Simulation summary

Crystal & Symmetry & Method & Result \\
\hline
Ca$_{6}$N$_{2}$Te$_{3}$ & I4/mmm, tetragonal & r²SCAN+rVV10 & E(VB) − E(VB−1) 0.00 eV \\
CuZn$_{11}$Mo$_{12}$O$_{48}$ & P1, triclinic & r²SCAN+U & average volume of copper atoms by Bader partitioning 11.0 Å3; average volume of zinc atoms by Bader partitioning 9.1 Å3; average volume of molybdenum atoms by Bader partitioning 11.0 Å3; average volume of oxygen atoms by Bader partitioning 16.2 Å3 \\